Simulation summary

[RPBE] interfacial diffusion of Cl at the Rh(111)/α-quartz SiO₂(0001) coincidence interface with O termination, commensurate 13:4 interface supercell, rotated 13.9°, SiO₂ strained -1.5%/-1.5% (remark: the same calculation in r2SCAN missed its lab check; an idealized interface; may depend on the cell's width): E(Cl_Rh + V_Rh pair) − E(most stable Cl state there) = 0.00 eV